Task: estimate the HSE06 hybrid DFT result for Li4Pd4Ge (I4/mmm).
Answer: DOS near E<sub>F</sub> (about ±0.2 eV) 0.359 states/eV per atom

Task: estimate the rSCAN result for LaPtSb (lanthanum platinum antimonide) (P6<sub>3</sub>mc).
Answer: DOS near E<sub>F</sub> (about ±0.2 eV) 0.261 states/eV per atom

Task: estimate the HSE06+D3(BJ) result for LiSi (lithium silicide) (P3m1).
Answer: DOS near E<sub>F</sub> (about ±0.2 eV) 0.060 states/eV per atom

Q: What does HSE06 hybrid DFT give for half-Heusler MgPtSn?
A: The DOS near E<sub>F</sub> (about ±0.2 eV) is 0.365 states/eV per atom, the mean carrier speed at the Fermi energy is 11.37 10⁵ m/s, the Hill-averaged shear modulus G<sub>H</sub> is 34.41 GPa, the Young's modulus (Voigt–Reuss–Hill average) is 92.66 GPa, the C<sub>11</sub> is 144.4 GPa and the C<sub>12</sub> is 78.66 GPa.

Q: What does DFT (PBEsol) give for Ca3Ag2Ge (P4/mmm)?
A: The DOS near E<sub>F</sub> (about ±0.2 eV) is 0.494 states/eV per atom, the direction-averaged Drude plasma frequency is 5.540 eV, the ω<sub>p</sub> (basal plane) is 6.113 eV, the free-carrier plasma energy in the c direction is 4.164 eV, the direction-averaged ρλ is 12.35 10⁻¹⁶ Ω m² and the ρλ perpendicular to the c-axis is 9.838 10⁻¹⁶ Ω m².

Task: estimate the MS1 result for 1T-PdTe<sub>2</sub> (-1% uniaxial strain parallel to [11-20]).
Answer: DOS near E<sub>F</sub> (about ±0.2 eV) 0.463 states/eV per atom, mean carrier speed at the Fermi energy 6.773 10⁵ m/s, strain-induced change in total energy 0.709 meV per atom and uniaxial normal stress (compression negative) -0.887 GPa

Task: estimate the DFT (PBEsol) result for NiPd<sub>5</sub>Ag<sub>2</sub> intermetallic (P2/m).
Answer: DOS near E<sub>F</sub> (about ±0.2 eV) 1.289 states/eV per atom, spin polarisation in the vicinity of the Fermi level -49.83 %, Hill-averaged shear modulus G<sub>H</sub> 59.23 GPa, Young's modulus (Voigt–Reuss–Hill average) 160.1 GPa, largest local spin magnetic moment μ<sub>spin</sub> 0.938 μB and ν (Hill average) 0.351

Q: What does DFT-LDA give for CaPdRhGe<sub>2</sub> (calcium palladium rhodium germanide) (I-4m2)?
A: The DOS near E<sub>F</sub> (about ±0.2 eV) is 0.543 states/eV per atom.

Q: What does HSE06 hybrid DFT give for MoP (molybdenum phosphide) (Pnma)?
A: The DOS near E<sub>F</sub> (about ±0.2 eV) is 0.324 states/eV per atom.

Task: estimate the HSE06 hybrid DFT result for NiCu<sub>4</sub> intermetallic (I4/m) (+2.4% isotropic strain within the (001) plane).
Answer: DOS near E<sub>F</sub> (about ±0.2 eV) 0.297 states/eV per atom, strain-induced change in total energy 6.185 meV per atom and average in-plane stress (tensile positive) 3.001 GPa

Q: What does r2SCAN meta-GGA give for Ca3Mg2Al (P4/mmm)?
A: The DOS near E<sub>F</sub> (about ±0.2 eV) is 0.635 states/eV per atom, the direction-averaged Drude plasma frequency is 4.801 eV, the ω<sub>p</sub> (basal plane) is 4.869 eV, the free-carrier plasma energy in the c direction is 4.662 eV, the direction-averaged ρλ is 14.47 10⁻¹⁶ Ω m² and the ρλ perpendicular to the c-axis is 14.04 10⁻¹⁶ Ω m².

Q: What does rev-vdW-DF2 give for PbSi<sub>3</sub>Ge<sub>4</sub> (R3m) (-0.75% isotropic strain within the (0001) plane)?
A: The DOS near E<sub>F</sub> (about ±0.2 eV) is 0.147 states/eV per atom, the strain-induced change in total energy is 1.246 meV per atom and the average in-plane stress (tensile positive) is -0.960 GPa.

Task: estimate the vdW-DF3-opt1 result for FeGa<sub>2</sub>Si (iron gallium silicide) (P6<sub>3</sub>/mmc) (-2.4% isotropic strain within the (0001) plane).
Answer: DOS near E<sub>F</sub> (about ±0.2 eV) 0.440 states/eV per atom, strain-induced change in total energy 17.75 meV per atom and average in-plane stress (tensile positive) -8.658 GPa

Task: estimate the r2SCAN+SOC result for In<sub>8</sub>SnPb intermetallic (C2/m) (-2.4% isotropic strain within the (010) plane).
Answer: DOS near E<sub>F</sub> (about ±0.2 eV) 0.429 states/eV per atom

Task: estimate the HSE06 hybrid DFT result for ZrTiNi<sub>6</sub> intermetallic (Cmmm).
Answer: DOS near E<sub>F</sub> (about ±0.2 eV) 0.355 states/eV per atom

Task: estimate the r2SCAN+SOC result for YRu intermetallic (Pm-3m).
Answer: DOS near E<sub>F</sub> (about ±0.2 eV) 0.718 states/eV per atom, mean carrier speed at the Fermi energy 6.497 10⁵ m/s, direction-averaged Drude plasma frequency 7.055 eV and direction-averaged ρλ 7.952 10⁻¹⁶ Ω m²